Simulation summary

| formula | system | functional | remark | result |
|---|---|---|---|---|
| Ge–Se bond oxidation in GeH2(OH)-SeGeH3 (GeSe cluster model) by aqueous Br2 | with 3 extra water molecules treated explicitly, 1 mol L⁻¹ etchant, oxidation via a multistep mechanism | PBE0-D3(BJ)/SMD//B3LYP-D4 | this method missed its lab check | free energy of the intermediate before bond cleavage with respect to the isolated reactants at 25 °C -27.7 kJ mol⁻¹; ΔG(separated reactants → product complex) at 25 °C -86.9 kJ mol⁻¹ |
| NH3 attack on an Al(OH)2(H2O)-NHAl(OH)2(H2O) cluster representing AlN with Al–N bond rupture in aqueous medium | 3 extra explicit H2O, [etchant] = 1 M, incoming ligand coordinates to the metal first | PBE0-D3(BJ)/SMD//B3LYP-D4 | this method missed its lab check; includes the metal's uptake of water; the metal may hold too few waters; forms with a further bridge, which can be much lower, were left out | relative free energy of the pre-cleavage intermediate carrying a new non-aqua ligand on the metal (25 °C, sum of isolated reactants set to zero) -15.5 kJ mol⁻¹; Gibbs energy of the Al–N cleavage transition state (TS2) at 25 °C measured from the reactants at infinite separation 36.9 kJ mol⁻¹; ΔG(separated reactants → product complex) at 25 °C -45.9 kJ mol⁻¹ |
| the aqueous cleavage of the In-As bond of In(OH)2(H2O)-AsH2 (a cluster model of InAs) by acid hydrolysis with H3O⁺ | 3 further explicit waters, etchant at 1 mol/L, hydrolysis | LC-ωPBE-D3(BJ)/SMD//B3LYP-D4 | this method missed its lab check; includes the metal's uptake of water; the metal may hold too few waters | ΔG(separated reactants → intermediate) at 25 °C (bond intact, no new groups on the metal other than aqua ligands) -8.5 kJ mol⁻¹; Gibbs energy of the In–As cleavage transition state (TS2) at 25 °C measured from the reactants at infinite separation 18.6 kJ mol⁻¹; ΔG(separated reactants → product complex) at 25 °C 2.0 kJ mol⁻¹ |
| HCl etching of the Sn-O bond of the Sn(OH)3-OGa(OH)2(H2O) cluster (model of an In, Ga, Zn or Sn oxide, e.g. IGZO or ITO) in water | explicit solvation by 3 extra waters, 1 molar etchant in preassociated form, bond from metal to entering group formed first | LC-ωPBE-D3(BJ)/SMD//B3LYP-D4 | this method missed its lab check; includes the metal's uptake of water; the metal may hold too few waters; forms with a further bridge, which can be much lower, were left out | relative free energy of the pre-cleavage intermediate carrying a new non-aqua ligand on the metal (25 °C, sum of isolated reactants set to zero) -110.2 kJ mol⁻¹; Gibbs energy of the Sn–O cleavage transition state (TS2) at 25 °C measured from the reactants at infinite separation -56.7 kJ mol⁻¹; ΔG(separated reactants → product complex) at 25 °C -94.8 kJ mol⁻¹ |